Within r2SCAN+rVV10, orthorhombic La₂MgAlSe₅ in Cmc2₁, orthorhombic is found to have an average Bader charge of La of 1.71 e, an average Bader charge of Mg of 1.68 e, an average Bader charge of Al of 2.21 e and an average Bader charge of Se of -1.46 e.

Within r²SCAN, tetragonal La₂YMgCo in P4/mmm, tetragonal is found to have an average Bader charge of La of 0.79 e, an average Bader charge of Y of 1.19 e, an average Bader charge of Mg of -1.04 e and an average Bader charge of Co of -1.73 e.

Within r²SCAN, hexagonal La₈CoIn₃ in P6₃mc, hexagonal is found to have an average Bader charge of La of 0.90 e, an average Bader charge of Co of -1.83 e and an average Bader charge of In of -1.80 e.

Sr(VO)2(AsO4)2 in P212121 was studied in r2SCAN+U, where its average Bader charge of Sr equals 1.71 e, its average Bader charge of V equals 2.23 e, its average Bader charge of As equals 2.83 e and its average Bader charge of O equals -1.18 e.

Within r²SCAN, TmAuGe in P63mc is found to have an average Bader charge of Tm of 1.70 e, an average Bader charge of Au of -1.22 e and an average Bader charge of Ge of -0.48 e.

Within r2SCAN+rVV10, monoclinic Na₃Bi₂VSe₆ in C2/m, monoclinic is found to have an average Bader charge of Na of 0.85 e, an average Bader charge of Bi of 1.18 e, an average Bader charge of V of 1.45 e and an average Bader charge of Se of -1.06 e.

Within r2SCAN+U, tetragonal FeOsO₄ in I4₁md, tetragonal is found to have an average Bader charge of Fe of 1.95 e, an average Bader charge of Os of 2.40 e and an average Bader charge of O of -1.09 e.

orthorhombic CsCuF₅ in Immm, orthorhombic was studied in r²SCAN, where its average Bader charge of Cs equals 0.95 e, its average Bader charge of Cu equals 1.82 e and its average Bader charge of F equals -0.55 e.